Calculated properties

Calculations on a (221) slab of cubic HgAu3 (Pm-3m) with r2SCAN meta-GGA yield a surface energy of 0.66 J/m2. Calculations on a (001) slab of triclinic Na5Ge2Se5 (P-1) with r2SCAN+rVV10 yield a surface energy of 0.32 J/m2. With r2SCAN meta-GGA, we obtain for a (010) slab of monoclinic V2NbBi2Cs3O12 (C2/c) (remark: perhaps lowered by a distortion) a surface energy of 0.38 J/m2. With r2SCAN+U, we obtain for a (21-30) slab of hexagonal manganese monosulfide (MnS) (P6_3/mmc) a surface energy of 0.70 J/m2. With r2SCAN meta-GGA, we obtain for a (01-12) slab of trigonal Sn3Ca9N2 (P-3m1) a surface energy of 0.85 J/m2. Calculations on a (001) slab of monoclinic Sc5SiTe5 (C2/m) with r2SCAN+rVV10 yield a surface energy of 0.68 J/m2. With r2SCAN meta-GGA, we obtain for the (01-15) surface of Na2YScSeS3 (R3m) a surface energy of 0.59 J/m2. With r2SCAN meta-GGA, we obtain for a (10-11) slab of rhombohedral Th6K7F31 (R3) a surface energy of 0.54 J/m2. Calculations on the (331) surface of pyrochlore La2Ti2O7 (Fd-3m) with r2SCAN meta-GGA yield a surface energy of 1.00 J/m2. With r2SCAN+rVV10, we obtain for the (0001) surface of ClO3F (R3m) a surface energy of 0.09 J/m2. Calculations on the (21-30) surface of KF (P63/mmc) with r2SCAN meta-GGA yield a surface energy of 0.39 J/m2. With r2SCAN+rVV10, we obtain for a (0001) slab of hexagonal SnNaP (P6_3mc) a surface energy of 0.54 J/m2. With r2SCAN meta-GGA, we obtain for a (210) slab of monoclinic Sn5AlYCa2Sr3O18 (P2_1) (remark: may be polar) a surface energy of 1.45 J/m2. With r2SCAN meta-GGA, we obtain for a (131) slab of orthorhombic Co3Mn2VGe3 (Amm2) a surface energy of 1.55 J/m2. With r2SCAN meta-GGA, we obtain for the (102) surface of BeH2 (P41212) a surface energy of 0.59 J/m2. Calculations on a (150) slab of tetragonal Be6Cu7 (P4/m) with r2SCAN meta-GGA yield a surface energy of 1.90 J/m2. Calculations on a (10-1) slab of monoclinic lithium triniobate (LiNb3O8) (P2_1/c) with r2SCAN meta-GGA yield a surface energy of 1.03 J/m2. With r2SCAN meta-GGA, we obtain for a (11-21) slab of 10H-carborundum (P3m1) (remark: may be polar) a surface energy of 3.30 J/m2. Experimentally, SiC (phase not stated) has a mean surface energy of 2.8 J/m² (ceramic). Calculations on a (001) slab of monoclinic scandium orthoborate (ScBO3) (P2_1/c) with r2SCAN meta-GGA yield a surface energy of 1.11 J/m2. With r2SCAN+rVV10, we obtain for a (001) slab of tetragonal Sr4Sb2Se (I-42d) (remark: may be polar) a surface energy of 0.74 J/m2. Calculations on a (0001) slab of trigonal Ga6Ru9Fe2Ta (P-31m) with r2SCAN meta-GGA yield a surface energy of 2.31 J/m2. With r2SCAN+rVV10, we obtain for the (101) surface of Ag2MgSiS4 (I-4) a surface energy of 0.60 J/m2. With r2SCAN meta-GGA, we obtain for the (001) surface of Ra2AuO4 (I4/mmm) a surface energy of 0.41 J/m2. Calculations on a (210) slab of orthorhombic NiTiP (Pnma) (NM calculation) with r2SCAN meta-GGA yield a surface energy of 1.63 J/m2. With r2SCAN meta-GGA, we obtain for a (310) slab of cubic Ga4Ru3Co (Im-3m) a surface energy of 2.14 J/m2. Calculations on the (10-11) surface of Ca2Mg2Cu6Zn9 (R-3m) with r2SCAN meta-GGA yield a surface energy of 1.14 J/m2. With r2SCAN+U, we obtain for the (100) surface of CdMnO3 (Pnma) a surface energy of 1.21 J/m2. Calculations on a (10-1) slab of monoclinic BeZn3Si2O8 (C2) with r2SCAN meta-GGA yield a surface energy of 1.06 J/m2. Calculations on a (111) slab of monoclinic Cu6NaKS4 (Cm) with r2SCAN+rVV10 yield a surface energy of 0.54 J/m2. Calculations on a (110) slab of monoclinic zinc aluminum telluride (ZnAl2Te4) (Pc) with r2SCAN meta-GGA yield a surface energy of 0.38 J/m2. With r2SCAN meta-GGA, we obtain for a (10-1) slab of monoclinic Cs4Te3O9 (C2) a surface energy of 0.13 J/m2. Calculations on a (101) slab of orthorhombic Re2WHfN6 (Amm2) with r2SCAN meta-GGA yield a surface energy of 2.61 J/m2.